First-principles data

crystal & functional & remark & result \\
\hline
Fm-3m Al(111) on Fm-3m CaO(100) & r2SCAN+rVV10 & this method failed a lab check: work of separation & work of interfacial separation 0.810 J/m2 \\
Pnma CaTiO3(001) on I-42d CuInS2(110) & r2SCAN+rVV10 with HSE06 band edges & - & VBM of CaTiO$_{3}$ relative to CuInS$_{2}$ -2.53 eV; CBM of CaTiO$_{3}$ relative to CuInS$_{2}$ 0.211 eV \\